Calculated properties

Crystal	Symmetry	Case	Method	Remark	Result
zinc-blende InP	F-43m	Mg on In's site next to a vacancy of In	r²SCAN	Mg_In–v_In can rearrange into a lower defect; v_In can rearrange into a lower defect	binding energy of the complex (isolated defects minus complex) for (Mg<sub>In</sub>-V<sub>In</sub>)<sup>3-</sup> formed from Mg<sub>In</sub><sup>-</sup> + V<sub>In</sub><sup>2-</sup> -0.36 eV
diamond cubic Si	Fd-3m	P on Si's site next to interstitial Ni	HSE	-	binding energy of the complex (isolated defects minus complex) for p-type limit, E<sub>F</sub> = E<sub>v</sub> -0.04 eV; binding energy of the complex (isolated defects minus complex) for E<sub>F</sub> = E<sub>v</sub> + E<sub>g</sub>/2 -0.04 eV; binding energy of the complex (isolated defects minus complex) for n-type limit, E<sub>F</sub> = E<sub>c</sub> -0.01 eV; binding energy of the complex (isolated defects minus complex) for neutral defects -0.01 eV